formula  symmetry  case  functional  remark  frequency below which phonons carry 50% of the heat [THz]  MFP below which phonons contribute 50% of the lattice thermal conductivity [nm]
zinc-blende boron nitride  -  Co-on-B substitution (CoB), neutral defect with 2 unpaired electrons, concentration 1 × 10²⁰ cm⁻³, T = 300 K, RTA  r2SCAN + T-matrix and Boltzmann transport  this method missed its lab check; leaves out scattering by the defect's spin or reorientation; rough, as its electronic state depends on the k-points; the force constants are rough  9.9  73
rhombohedral indium gallium zinc oxide  R3m  Mn-on-In substitution (MnIn), modeled as ordered, 1 x 10^20 defects per cm^3 of charge +1 and 3 unpaired spins, ignoring phonon scattering by free carriers, within the RTA at 300 K  PBEsol (partly with r2SCAN force constants) + T-matrix and Boltzmann transport  the same calculation in r2SCAN missed its lab check on dopants that give free carriers; the defect's scattering is probably a little low; leaves out scattering by the defect's spin or reorientation; the change in the bonds probably reaches beyond the atoms calculated; the real, disordered material conducts heat much less well  1.6  200
diamond-cubic germanium  -  substitutional I impurity (IGe), +1 charge state, 1 × 10²⁰ defects per cm³, at 300 K within the relaxation time approximation, excluding scattering by free carriers  PBEsol (partly with r2SCAN force constants) + T-matrix and Boltzmann transport  the same calculation in r2SCAN missed its lab check on dopants that give free carriers; rough, as its electronic state depends on the k-points; the host's gap nearly or wholly closes in this functional; the force constants are rough  0.81  770
zinc-blende ZnSe  F-43m  V_Zn, -2 charge state, 1 × 10²⁰ defects per cm³, at 300 K within the relaxation time approximation, excluding scattering by free carriers  r2SCAN + T-matrix and Boltzmann transport  this method missed its lab check on dopants that give free carriers; the defect's scattering is probably a little low; a lower structure may have been missed; this charge state may not be the stable one  1.1  150
zinc-blende gallium arsenide  F-43m  Co in an interstitial position (Co_i), RTA at 300 K, q = +1, S = 2/2, n_def = 1×10²⁰ cm⁻³, without phonon–carrier scattering  PBEsol (partly with r2SCAN force constants) + T-matrix and Boltzmann transport  the same calculation in r2SCAN missed its lab check on dopants that give free carriers; the defect's scattering is probably a little low; leaves out scattering by the defect's spin or reorientation  1.3  210
α-gallium oxide  -  Cl-on-O substitution (ClO), +1 charge state, 1 × 10²⁰ defects per cm³, at 300 K within the relaxation time approximation, excluding scattering by free carriers  r2SCAN + T-matrix and Boltzmann transport  this method missed its lab check on dopants that give free carriers; the defect's scattering is probably a little low  2.5  68
cubic magnesium oxide  Fm-3m  Re-on-Mg substitution (ReMg), -1 charge state, 1 × 10²⁰ defects per cm³, at 300 K within the relaxation time approximation, excluding scattering by free carriers  PBEsol (partly with r2SCAN force constants) + T-matrix and Boltzmann transport  the same calculation in r2SCAN missed its lab check on dopants that give free carriers; the defect's scattering is probably a little low  7.0  15
beta-silicon nitride  -  Hf-on-Si substitution (HfSi), -2 charge state, 1 × 10²⁰ defects per cm³, at 300 K within the relaxation time approximation, excluding scattering by free carriers  PBEsol (partly with r2SCAN force constants) + T-matrix and Boltzmann transport  the same calculation in r2SCAN missed its lab check on dopants that give free carriers; the defect's scattering is probably a little low; this method makes the pure crystal's conductivity far too high  4.0  33